{"formula": "Ga3LuC3", "sg": "Cc", "xc": "r2SCAN+SOC", "directionally averaged hole effective mass (harmonic mean) [m0]": 0.886}
{"formula": "KCsP3", "sg": "Fmmm", "xc": "MS-PBEl", "directionally averaged hole effective mass (harmonic mean) [m0]": 0.745}
{"formula": "C10H6Tl2F4N4", "sg": "C2/m", "xc": "rVV10", "remark": "doubtful", "directionally averaged hole effective mass (harmonic mean) [m0]": 2.449}
{"formula": "MgGeAs2", "sg": "I-42d", "case": "at 1 GPa", "xc": "DFT (r2SCAN)", "directionally averaged hole effective mass (harmonic mean) [m0]": 0.202}
{"formula": "K2H4CoTe2O10", "sg": "P-1", "xc": "N12", "remark": "doubtful", "directionally averaged hole effective mass (harmonic mean) [m0]": 2.271}
{"formula": "TaAgO3", "sg": "C2/m", "case": "under 6 GPa", "xc": "SCAN", "remark": "doubtful", "directionally averaged hole effective mass (harmonic mean) [m0]": 1.635}
{"formula": "CuCNSe", "sg": "P63mc", "xc": "DFT (LDA)", "directionally averaged hole effective mass (harmonic mean) [m0]": 0.474}
{"formula": "Fe2As2TeSe", "sg": "P-1", "xc": "MS-B86bl", "remark": "doubtful", "directionally averaged hole effective mass (harmonic mean) [m0]": 1.121}
{"formula": "Pb2Zn2KRb3", "sg": "Pm", "xc": "DFT-PBEsol", "remark": "doubtful: the gap is so narrow that the bands may be inverted", "directionally averaged hole effective mass (harmonic mean) [m0]": 0.924}
{"formula": "ScCsSe2O8", "sg": "P-3m1", "case": "on the lattice of ScTlSe2O8", "xc": "DFT-PBEsol", "remark": "doubtful: two programs disagree under PBEsol", "directionally averaged hole effective mass (harmonic mean) [m0]": 2.747}
{"formula": "TaOBr2I", "sg": "C2/m", "xc": "r2SCAN+D3(BJ)", "directionally averaged hole effective mass (harmonic mean) [m0]": 2.083}
{"formula": "Cl", "sg": "Pbca", "case": "under 2 GPa", "xc": "DFT (LDA)", "directionally averaged hole effective mass (harmonic mean) [m0]": 1.077}
{"formula": "AlSc2N3", "sg": "Cm", "xc": "DFT (r2SCAN)", "directionally averaged hole effective mass (harmonic mean) [m0]": 0.438}
{"formula": "Bi2SO5", "sg": "P1", "case": "under 7.5 GPa", "xc": "vdW-DF-cx", "directionally averaged hole effective mass (harmonic mean) [m0]": 1.070}
{"formula": "Rb2VSeCl5", "sg": "I4mm", "xc": "PBEsol+U", "remark": "doubtful", "directionally averaged hole effective mass (harmonic mean) [m0]": 1.715}
{"formula": "Rb2AlGaS4", "sg": "C2", "xc": "DFT (r2SCAN)", "remark": "doubtful: this method may have relaxed the cell to another structure than the given one", "directionally averaged hole effective mass (harmonic mean) [m0]": 2.633}
{"formula": "stannite-type CdCu2SiTe4", "xc": "DFT-PBEsol", "directionally averaged hole effective mass (harmonic mean) [m0]": 0.126, "VRH shear modulus G [GPa]": 22.94, "Hill Young's modulus EH [GPa]": 60.54, "second-order elastic constant C11 [GPa]": 76.21, "second-order elastic constant C12 [GPa]": 46.74}
{"formula": "In2MgSe2S2", "sg": "C2", "xc": "DFT (r2SCAN)", "remark": "doubtful", "directionally averaged hole effective mass (harmonic mean) [m0]": 0.536}
{"formula": "Fe2MgSr3O9", "sg": "P-3m1", "case": "-4.5% biaxial strain in (0001), no Poisson relaxation", "xc": "DFT (r2SCAN)", "directionally averaged hole effective mass (harmonic mean) [m0]": 1.149, "maximum atom-resolved spin moment [μB]": 2.375, "E(ε) − E(0) [meV per atom]": 63.62, "mean in-plane normal stress in the tension-positive convention [GPa]": -21.99}
{"formula": "AlAuBrI3", "sg": "P1", "xc": "DFT (LDA)", "directionally averaged hole effective mass (harmonic mean) [m0]": 0.552}
{"formula": "InGaAl3P5", "sg": "R3m", "case": "+3.6% biaxial strain in the (0001) plane", "xc": "DFT (r2SCAN)", "directionally averaged hole effective mass (harmonic mean) [m0]": 0.327, "E(ε) − E(0) [meV per atom]": 30.31, "mean in-plane normal stress in the tension-positive convention [GPa]": 5.984}
{"formula": "Cd4OS3", "sg": "Pmn21", "case": "[100] axis strained uniaxially by +3%", "xc": "DFT (r2SCAN)", "directionally averaged hole effective mass (harmonic mean) [m0]": 0.413, "E(ε) − E(0) [meV per atom]": 2.934, "uniaxial stress (+ tensile, − compressive) [GPa]": 1.391}
{"formula": "SbCl5", "sg": "P63/mmc", "case": "at 1.5 GPa", "xc": "r2SCAN+D3(BJ)", "remark": "doubtful", "directionally averaged hole effective mass (harmonic mean) [m0]": 3.177}
{"formula": "Ag3Rb2KO6", "sg": "C2/m", "case": "ordered, space group C2/m, 67% unlike pairs", "xc": "DFT (r2SCAN)", "remark": "doubtful", "directionally averaged hole effective mass (harmonic mean) [m0]": 1.691}
{"formula": "ZnAg2SiTe4", "sg": "I-4", "xc": "DFT (r2SCAN)", "directionally averaged hole effective mass (harmonic mean) [m0]": 0.239, "VRH shear modulus G [GPa]": 17.92, "Hill Young's modulus EH [GPa]": 47.76, "second-order elastic constant C11 [GPa]": 64.62, "second-order elastic constant C12 [GPa]": 38.69}
{"formula": "Cd6Zn3MgS2Te8", "sg": "P1", "xc": "DFT (r2SCAN)", "directionally averaged hole effective mass (harmonic mean) [m0]": 0.455}
{"formula": "KTlAu2I4", "sg": "I222", "case": "-3.6% biaxial strain in the (010) plane", "xc": "DFT-PBEsol", "remark": "doubtful: two programs disagree under PBEsol", "directionally averaged hole effective mass (harmonic mean) [m0]": 1.556}
{"formula": "Na2SeS", "sg": "P63mc", "case": "+1.6% biaxial strain in (10-10), no Poisson relaxation", "xc": "GLLB-SC", "directionally averaged hole effective mass (harmonic mean) [m0]": 1.121}
{"formula": "eriochalcite (H4CuO2Cl2)", "xc": "r2SCAN+D3(BJ)", "remark": "doubtful", "directionally averaged hole effective mass (harmonic mean) [m0]": 3.645}
{"formula": "Al3Ga4Sb2As5", "sg": "Imm2", "xc": "DFT (LDA)", "directionally averaged hole effective mass (harmonic mean) [m0]": 0.098}
{"formula": "In2GaN3", "sg": "Immm", "xc": "DFT-PBEsol", "directionally averaged hole effective mass (harmonic mean) [m0]": 0.642}
{"formula": "AlLaF6", "sg": "Fm-3m", "case": "[110] axis strained uniaxially by +1%", "xc": "DFT (r2SCAN)", "remark": "doubtful", "directionally averaged hole effective mass (harmonic mean) [m0]": 5.797}